Ta-Fe-Cu compound Ta3Fe2Cu in P4/mmm
functional: MACE-MPA-0 (machine-learned potential)
Hill-averaged shear modulus G_H: 35.57 GPa
aggregate Young's modulus Y (VRH): 99.82 GPa
stiffness matrix element C11: 236.5 GPa
stiffness matrix element C12: 172.7 GPa
stiffness matrix element C13: 169.2 GPa
stiffness matrix element C33: 161.7 GPa

ZnCu7 in Fm-3m
functional: GFN1-xTB (tight binding)
Hill-averaged shear modulus G_H: 12.75 GPa
aggregate Young's modulus Y (VRH): 35.78 GPa
stiffness matrix element C11: 73.57 GPa
stiffness matrix element C12: 56.10 GPa
stiffness matrix element C44: 16.42 GPa
polycrystalline Poisson's ratio ν (Hill average): 0.404